First-principles data

| Formula | Symmetry | Case | Method | Result |
|---|---|---|---|---|
| PtPd3S4 | #69 | - | PBEsol | V/N 18 Å^3/atom |
| Bi3SbSeTe5 | #8 | free-standing 2D crystal, number of layers: 2 | MACE-MPA-0+D3(BJ) (machine-learned potential) | cleavage energy 0.4 J/m2 |
| karrooite (Ti2MgO5) | - | (001) surface plane, t_film = 15.2 Å | WC | ionization potential 6.2 eV |
| SnZnI6 | - | free-standing 2D crystal | HSE06@PBE | electron affinity 5.0 eV |